DFT results

sodium tin phosphide (Na5SnP3) (No. 14) by HSE -> calculated band gap 1.74 eV
FeLaPoO6 (No. 163) by r²SCAN+U -> nearest neighbours (Fe–O) 2.03 Å, nearest neighbours (Po–O) 2.04 Å, nearest neighbours (La–O) 2.46 Å